Calculated properties

Sr23O22(O2)2 (P4/mmm) by r2SCAN => volume 17.3 Å³/atom
Fe2Co (P-3m1) by r2SCAN => volume 11.5 Å³/atom
Mg8InBi6 (R-3) by r2SCAN+rVV10 => volume 28.2 Å³/atom
KNaRh2Sn5 (I4/mcm) by r2SCAN => volume 25.8 Å³/atom
Bi7Ge6SbO24 (R3) by HSE06 => volume 15.7 Å³/atom
CaAl2Si2As2 (R-3m) by HSE06+D3 => volume 21.4 Å³/atom
Hf2N2Po (P4_2/nmc) by r2SCANh => volume 19.7 Å³/atom
Sc2Ni6B (Fm-3m) by r2SCAN => volume 11.8 Å³/atom